Simulation summary

With DFT-PBEsol, we obtain for LaPtGa3 (space group I4mm) a logarithmic mean energy of the phonons that couple of 11.0 meV, a London penetration depth without defects of 54 nm, a coherence length without defects of 644 nm and a product of λ and the phonons' mean square energy of 94 meV².
With r²SCAN+rVV10, we obtain for LaBiO2Te (space group Cmcm) a net magnetic moment of 0.00 μB/atom.
With DFT-r2SCAN, we obtain for RbK2Au3P2 (space group R-3m) a formation energy of -0.59 eV/atom.
Calculations on LiZnPS4 (lithium zinc thiophosphate) (space group I-4) with r²SCAN+rVV10 yield a net magnetic moment of 0.00 μB/atom.